Q: What does PET-OMAD-S (machine-learned potential) give for Pt2Cu5Ni (I4/mmm) (+2% biaxial strain in the (100) plane, other dimensions held)?
A: The ΔE vs. the undeformed cell is 12.44 meV/atom and the half-trace of the in-plane stress tensor (compression negative) is 7.654 GPa.

Task: estimate the GFN1-xTB (tight binding) result for In5P2As2Sb (Cm) (+1.6% axial strain along [100] at fixed cross-section).
Answer: ΔE vs. the undeformed cell 1.824 meV/atom and uniaxial normal stress (compression negative) 1.290 GPa